First-principles data

LaInSnGe (Pmmm) was studied in r2SCAN, where its plasma frequency equals 6.63 eV, its rms Fermi velocity equals 9.49 ×10⁵ m/s, its resistivity times mean free path equals 11.4 ×10⁻¹⁶ Ω m², its lowest plasma frequency equals 6.25 eV, its highest plasma frequency equals 6.85 eV and its resistivity times mean free path along best axis equals 10.7 ×10⁻¹⁶ Ω m².
Within r2SCAN+rVV10 shifted to the HSE06 gap, C10H10BiBr5N2 (P-1) is found to have a refractive index at long wavelengths of 1.99, an electronic permittivity of 3.94, a refractive index at 589 nm of 2.09, a birefringence at long wavelengths of 0.255, a birefringence at 589 nm of 0.288 and an onset of direct absorption at 1 per μm of 2.61 eV.
Within r2SCAN+U, Tl2VF5 (C2/c) is found to have a net moment of 0.00 μB/atom.
Within r2SCAN, AgSnAsS4 (Imma) is found to have an electron mass (along a) of 0.29 m_e, an electron mass (along b) of 0.35 m_e and an electron mass (along c) of 0.41 m_e.
Rb2LiCoO4 (Fddd) was studied in r2SCAN+U, where its electron density of states mass equals 9.9 m_e, its effective density of conduction states at 300 K equals 7.8e+20 per cm³, its distance to the next conduction band of its spin equals 0.02 eV, its hole mass equals 9.0 m_e, its hole density of states mass equals 11 m_e and its effective density of valence states at 300 K equals 9e+20 per cm³.
KNi2S3 (R-3m) was studied in r2SCAN, where its volume equals 20.2 Å³/atom.
SrPaMo2O8 (I-4) was studied in r2SCAN+U, where its electrons per atom (filled shells, Pa 6d) equals 1.5, its band centre from the valence band top (filled shells, Pa 6d) equals -5.53 eV, its electrons per atom (filled shells, Pa 5f) equals 1.4, its band centre from the valence band top (filled shells, Pa 5f) equals -3.67 eV, its electrons per atom (filled shells, Mo 4d) equals 3.6 and its band centre from the valence band top (filled shells, Mo 4d) equals -4.91 eV.
Np2O2Cl4F (C2/m) was studied in r2SCAN+U, where its volume equals 23.5 Å³/atom.
Within r2SCAN+U+rVV10, Rb2TlCrBr6 (P21/c) is found to have an energy of formation of -1.39 eV/atom.
Within r2SCAN, V2Ni4Pt3 (P-1) is found to have a mean Bader charge (V) of 1.27 e, a mean Bader charge (Ni) of -0.01 e and a mean Bader charge (Pt) of -0.84 e.
Within r2SCAN, Sr3Zn2In2 (C2/m) is found to have an electrons per atom (filled shells, Zn 3d) of 10, a band centre from the Fermi level (filled shells, Zn 3d) of -7.35 eV, an electrons per atom (filled shells, In 5s) of 1.6, a band centre from the Fermi level (filled shells, In 5s) of -5.13 eV, an electrons per atom (filled shells, In 5p) of 3.0 and a band centre from the Fermi level (filled shells, In 5p) of -1.27 eV.
Within r2SCAN, FePd4Pt3 (Pmmn) is found to have a net moment of 0.70 μB/atom.